DFT results

crystal, space group, theory, remark, electron effective mass [m_e]
MgGeTeO6, P312, DFT (PBEsol), -, 0.35
Hf3Si5C8, P3m1, AK13, -, 0.49
CaPb2Cl6, C2/m, r2SCAN+rVV10, -, 0.66
rubidium silver tin chloride (RbAgSnCl6), P312, PBEsol+SOC, -, 0.92
Al4NPAs2, P-4m2, DFT (r2SCAN), doubtful, 0.22
HgMg3S3Se, Cm, DFT (PBEsol), -, 0.18
SnZn2SiO6, R3, rev-vdW-DF2, -, 0.26
Zn2SeTe, I-42d, DFT (r2SCAN), -, 0.12
rubidium lanthanum silver iodide (Rb2LaAgI6), P-3m1, DFT (r2SCAN), -, 1.04
cubic perovskite MgCsCl3, -, DFT (PBEsol), -, 0.36
Cs2RbBr3F6, C2/m, DFT (r2SCAN), -, 1.21
Ti2Ni2InSb, I-42d, HISS, -, 0.47
half-Heusler SnCoTa, -, DFT (r2SCAN), -, 1.21
Be5STe4, R3m, MS1, -, 0.38
potassium lithium gallium sulfide (KLiGa2S4), I-4, GAM, -, 0.38
scandium yttrium oxide (ScYO4), Cm, DFT (r2SCAN), -, 1.70
Sr2IBr3, P-4m2, TASK, doubtful, 0.67
Rb3SbTe3, R3m, DFT (r2SCAN), -, 0.57
Cs4Sr4P2BiAs, I4mm, DFT (LDA), -, 0.20
magnesium indium aluminum oxide (Mg2In3AlO8), R-3m, DFT (PBEsol), -, 0.27
Nb-Pt-Ga compound NbPtGa, F-43m, DFT (LDA), -, 0.11
rubidium zinc antimonide (RbZnSb), P-6m2, TASK, -, 0.08
RbClF2, R-3m, r2SCAN+D4, -, 1.48
Os-In compound OsIn3, P4_2/mnm, DFT (LDA), -, 0.58
MgGeTe2, R-3m, AM05, doubtful: the gap is so narrow that the bands may be inverted, 0.19
lithium scandium telluride (LiScTe2), R-3m, DFT (PBEsol), -, 0.46
Pt3S5O, R3, DFT (LDA), doubtful, 0.35
sodium tantalum bismuth oxide (Na2TaBiO6), R3, mBJ, -, 0.44
barium tungsten molybdenum oxide (Ba2WMoO8), I-4, vdW-DF-cx+U, doubtful, 1.93
defect chalcopyrite Ga2MgSe4, -, MS1, -, 0.22
Ga3Ir3TiHf2Mg3, Imm2, DFT (r2SCAN), doubtful, 1.72
cesium potassium gold antimonide (CsKAuSb), Ama2, DFT (r2SCAN), doubtful, 0.56